r²SCAN run on CrFeGe (P4/mmm) finished: D_calc = 7.12 g/cm³, signed distance to the hull of all other phases (positive above) = 92 meV per atom, E_coh per atom = 3.96 eV atom⁻¹, DOS at E_F = 0.44 per eV per atom
r2SCAN+DMFT at 600 K with J = 0 eV and a fixed double counting run on Cu1 Ni1 Pd2 (#225), j: 0.0, double counting: fixed, bands: r2scan, kelvin: 600 finished: share of the density of states projected onto magnetic ions at the poorer gap edge in dynamical mean-field theory (0 if there is no gap or a wide band sets it) = 0.00 %
r²SCAN run on monocalcium silicate (#15) finished: shear modulus of elasticity = 44 GPa, Young's modulus E = 112 GPa
r²SCAN run on Sb4 Sr5 V1 (#187) finished: magnetization M = 0.0 Bohr magnetons per atom
r²SCAN run on Be19 Rh40 Si21 (#87) finished: Young's modulus E = 272 GPa
PBEsol+DMFT at 600 K with a fixed double counting run on As1 Ge1 V2 (#11), double counting: fixed, bands: pbesol, kelvin: 600 finished: share of the density of states projected onto magnetic ions at the poorer gap edge in dynamical mean-field theory (0 if there is no gap or a wide band sets it) = 0.00 %
HSE06 fit to orders run on Cr3 H12 K2 Na1 (#15), transition: Néel finished: Weiss temperature θ from exchange constants fitted to HSE06 spin-configuration energies = -507 K
r2SCAN+U run on CuFeInO4 (P21/m) finished: E_f = -1.5 eV atom⁻¹
HSE06 run on O28 Sb5 Y11 (#6) finished: calculated VBM–CBM gap = 3.7 eV
r²SCAN run on La1 O3 Sr2 (#166) finished: calculated VBM–CBM gap = 0.0 eV
r²SCAN run on Mo1 N6 Zr3 (#11) finished: magnetization M = 0.0 Bohr magnetons per atom
r²SCAN run on Au4 Cs3 Rb1 (#229) finished: E_f = -0.4 eV atom⁻¹